Formula	Space group	System	Method	Result
Ti4W4C5	R3m	Hf substituting for Ti (3-fold site), 1 in 8	HSE	substitution energy 0.37 eV
Sc₂HfZr₂Co₂	#1	-	WC	calculated electronic band gap 0.00 eV
Na₂Li₂PbSb₂	-	(10-11) film, about 8 Å thick (on the ordered crystal's own axes)	WC	calculated electronic band gap 0.47 eV
K2NiO2	I4/mmm	(110) surface, 8.3 Å film	r²SCAN+rVV10	maximum local spin moment 1.330 μB